DFT results

## orthorhombic SrTcO3
DFT (r2SCAN) results
volume per atom: 12.4 Å3/atom

## La2RhO4 (space group Cmce)
DFT (r2SCAN) results
volume per atom: 14.6 Å3/atom

## NaScP2Se6 (space group P-31c, no. 163)
a learned potential, harmonic, on a structure that the potential relaxed and DFT didn't results
lowest zone-center optical phonon frequency (MLIP, imaginary shown as negative): 26 1/cm
ω_max(Γ) (MLIP, no LO-TO splitting): 518 1/cm
MLIP-predicted frequency of the softest cell-doubling mode (negative for an unstable mode): 18 1/cm
frequency of the most unstable phonon mode with a machine-learned interatomic potential (negative, or 0 if all modes are stable): 0 1/cm
highest phonon frequency from a machine-learned interatomic potential: 518 1/cm
MLIP-predicted mean phonon wavenumber: 202 1/cm

## LiNdO2 (space group P-4m2, no. 115)
DFT (r2SCAN) results
E_f: -2.94 eV atom⁻¹